rev-vdW-DF2 run on reaction Ir(MeCp)(cod)* → Ir(MeCp)* + cod* on Ir(211) precovered with 5.5 H per nm², 1.82 nm² cell, cod: 1,5-cyclooctadiene (remark: this method missed its lab check on clean surfaces' barriers; the barrier may be far too high, as the path may not begin at the reactant's lowest pose; a lower path may have been missed; any barrier to entering the layer is left out) finished: transition-state level on the energy profile, with the gas-phase reactant as zero = -2.24 eV
LC-ωPBE-D3(BJ)/SMD//B3LYP-D4 run on aqueous oxidation of the Ge-Ge bond of GeH3-GeH3 (a cluster model of germanium) by peracetic acid, 3 further explicit waters, etchant at 1 mol/L, one-step oxidation (remark: this method missed its lab check; the change with temperature is unreliable; B3LYP-D4 and ωB97M-V disagree, so the saddle may be misplaced; ωB97M-V's barriers for Ge and SiGe are far above those from measured etch rates) finished: decadic logarithm of the Eyring–Polanyi rate per bond in s⁻¹ at 80 °C with etchant at 1 mol dm⁻³ = -15.0
LDA run on t-phase ZrO2 (P42/nmc) anion-doped with S on 1.56% of the anion sublattice, stress-free, Zr32O63S cell (remark: the same calculation in r2SCAN+rVV10 missed its lab check) finished: energy relative to the polar o-phase (Pca2_1) = 33.0 meV per formula unit
ωB97M-V//ωB97X-D3(BJ) run on ligand redistribution MoO2Br2(g) + SiCl(CH3)3(g) → MoO2BrCl(g) + SiBr(CH3)3(g) (remark: not checked against measurements) finished: reaction enthalpy ΔHr (298 K) = 7.8 kJ/mol, ΔG_rxn (100 °C, 1 bar) = 5.2 kJ/mol, ΔG_rxn (200 °C, 1 bar) = 4.4 kJ/mol, ΔG_rxn (300 °C, 1 bar) = 3.6 kJ/mol, ΔG_rxn (400 °C, 1 bar) = 2.8 kJ/mol
LAK on r²SCAN geometries run on amorphous phase of In-Ga-Zn-O with 10:1:1 cation stoichiometry, O atom (bonded to 3 In; 3.93 Å from the defect) at interstitial H (charge +1; as a hydroxyl; nearest metals In at 2.5 Å, In at 2.6 Å, In at 2.6 Å, In at 2.7 Å and In at 3.2 Å) (remark: such values missed their lab check; a learned potential made the glass) finished: C_Q (e²qQ/h) of ¹⁷O = 4.36 MHz
HISS run on rhombohedral perovskite LaAlO3, Co_Al defect, net spin 2 μB at charge 0 and 3 μB at charge -1, in a metastable form at charge 0 (remark: a lower electronic state was found; from an extrapolated curve; such barriers missed their lab check, and real ones can be far lower) finished: classical barrier to hole trapping by the defect in charge state -1, from configuration-coordinate curves = 0.27 eV
HISS run on Si dangling bond with three O back-bonds plus an added H atom near the interface between SiO2 and Si(110), model 2, 3.5 Å into the amorphous SiO2 from interface 1 (remark: one site in one model; a lower structure may be missing; the same calculation in HSE06 missed its lab check) finished: E(products) − E(reactants) for passivation by atom exchange with molecular H2, with εF at silicon midgap = -1.74 eV
LAK on r²SCAN geometries run on amorphous In-Ga-Zn oxide (In:Ga:Zn = 1:1:4), Zn atom (bonded to 4 O; 2.54 Å from the defect) at interstitial H (charge -1; as a hydroxyl; nearest metals Zn at 2.3 Å, Zn at 2.5 Å, Zn at 2.5 Å, Zn at 2.6 Å and Zn at 2.9 Å) (remark: such values missed their lab check; a learned potential made the glass; metals trap two of the electrons, and in HSE06 such forms are almost never as stable as charge +1; includes a lasting rearrangement of the glass) finished: QCC C_Q for Zn-67 = -10.1 MHz
LC-ωPBE-D3(BJ)/SMD//B3LYP-D4 run on aqueous Sn(OH)3-OSn(OH)3 + HF2⁻ reaction (Sn–O cleavage, SnO2 cluster model), 6 further explicit waters, etchant at 1 mol/L, a path on which the metal first binds the new group (remark: this method missed its lab check; the metal has fewer neighbors than in many solids, so may react far more easily than its film; the metal may hold too few waters; ωB97M-V's barriers on metals are below measured ones; forms with a further bridge, which can be much lower, were left out) finished: activation free energy at 25 °C (largest rise from the reactants or any earlier minimum) = 58.9 kJ/mol, decadic logarithm of the Eyring–Polanyi rate per bond in s⁻¹ at 25 °C with etchant at 1 mol dm⁻³ = 2.5
rev-vdW-DF2 run on SiH2Cl2* → SiHCl2* + H* step on a CoSi(100) slab with Co/Si termination and 1.3 iPr-amd per nm² already adsorbed, 1.56 nm² cell, iPr-amd: N,N'-diisopropylacetamidinate (remark: this method missed its lab check on clean surfaces' barriers) finished: activation energy of the reverse reaction from the separately adsorbed products = 0.49 eV, transition-state level on the energy profile, with the gas-phase reactant as zero = -1.52 eV
rev-vdW-DF2 run on Cu(hfac)(vtms) adsorbed on Al-terminated θ-CuAl2(001) precovered with 5.5 C2H5 per nm², 1.83 nm² cell, hfac: hexafluoroacetylacetonate, vtms: vinyltrimethylsilane, SiC5H12 (remark: the surface itself rearranges; it may split as it lands) finished: maximum Cu–C bond distance in the adsorbate = 1.99 angstrom, r_max(C–C), adsorbate-internal bonds = 1.55 angstrom, maximum C–Si bond distance in the adsorbate = 1.89 angstrom, maximum Cu–O bond distance in the adsorbate = 1.95 angstrom, oxygen–carbon bond length in the adsorbate = 1.27 angstrom, maximum C–F bond distance in the adsorbate = 1.36 angstrom
harmonic transition-state theory on RPBE//rev-vdW-DF2 run on decomposition of surface-bound CH2NCHCH to surface-bound CHCHN and CH2 on aluminum-terminated Ni2Al3(10-11) finished: log10 of the forward rate constant in s⁻¹ at 200 °C = 0.9, log10 of the forward rate constant in s⁻¹ at 300 °C = 3.2, log10 of the forward rate constant in s⁻¹ at 400 °C = 4.8, base-10 logarithm of the per-site reverse rate constant in s⁻¹ at 300 °C and unit coverages = -4.8